{"compound": "MoCo₂B₄", "space_group": "Immm, orthorhombic", "method": "LAK", "remark": "not checked against measurements", "ρ₀λ product along a (constant mean free path approximation) [×10⁻¹⁶ Ω m²]": 14.2, "ρλ along the b axis at constant λ [×10⁻¹⁶ Ω m²]": 11.2, "ρλ along the c axis at constant λ [×10⁻¹⁶ Ω m²]": 22.5, "ρλ averaged over directions at constant λ [×10⁻¹⁶ Ω m²]": 14.7}
{"compound": "hydroxylated α-Al₂O₃(0001) (15.3 bridging OH/nm²)", "system": "band of the Al-O stretch of O bonded to two Al and Ru (mixed with the bend of CH bonded to two C and Ru; one mode per cell) at the reacting site after the step O-H* + Ru(EtCp)2 → O-Ru(EtCp)* + EtCpH, cell area 1.4 nm²", "method": "r2SCAN+rVV10", "remark": "such values missed their lab check in r2SCAN+rVV10; the product may have lower forms", "harmonic wavenumber [cm-1]": 777}
{"compound": "ZB InP", "system": "substitutional C impurity at the P site next to a substitutional Cd impurity at the In site, charge -1, spin 1/2, about C3v symmetry, nucleus: P with 3 In at 2.53 to 2.55 Å and 1 Cd at 2.56 Å, 4.3 Å from the atom with the most spin, mean of 3 alike", "method": "PBEsol on HSE06 geometries", "remark": "the isotropic part lacks core polarization; in a test radical the isotropic part was over 25% off the all-electron value", "isotropic hfcc a(³¹P) [MHz]": 8.91, "axial hyperfine parameter b of phosphorus-31 (with A∥ = a + 2b) [MHz]": 10.2}
{"compound": "diffusion of the pair of substitutional As and a vacancy on Si sites along the (112)[1-10] symmetric tilt grain boundary in C11b MoSi2", "method": "DFT-r2SCAN", "remark": "not checked against measurements", "ΔEm ([11̄0]) [eV]": 2.20, "ΔEm ([111̄]) [eV]": 2.78, "excess migration barrier over bulk for the easiest direction [eV]": 1.29, "migration barrier in the easiest direction minus the bulk's, plus the segregation energy [eV]": -0.59}